We ran HSE06 on r²SCAN geometries on a Ga atom (neighbours O at 1.78, 1.79 and 1.87 Å; nearest metal Ga at 2.73 Å; 1.78 Å from the defect) at an O vacancy with one H 3.9 Å away (charge 0; as H on metal; the missing O was bonded to 1 In and 2 Ga; the metals nearest to the vacant site are Ga at 1.8 Å, In at 1.8 Å, Ga at 2.3 Å, In at 3.3 Å and Ga at 3.5 Å) in amorphous In-Ga oxide (In:Ga = 1:5) (remark: not checked against measurements; a learned potential made the glass; this method's Ga and In couplings were 30 to 70% too small in two measured radicals; the isotropic part lacks core polarization; this form is never the stable one in HSE06) and found that its a_iso for ⁶⁹Ga is 415 MHz, its ⁶⁹Ga hyperfine tensor eigenvalue closest to zero is 373 MHz, its intermediate-magnitude ⁶⁹Ga A-tensor principal component is 381 MHz and its ⁶⁹Ga hyperfine principal value (largest in magnitude) is 493 MHz.

We ran r2SCAN meta-GGA on vacancy-mediated migration of Ni in hexagonal palladium silicide (P-62m, no. 189) (Pd-site substitutional–vacancy pair, vacancy also on the Pd site) (remark: not checked against measurements; activation energies built on it missed their lab check) and found that its migration barrier E_m (∥ [001]) is 1.14 eV, its E_m (3D), upper bound is 1.40 eV and its highest saddle-point energy for solute jumps, relative to the most stable solute–vacancy pair is 1.12 eV.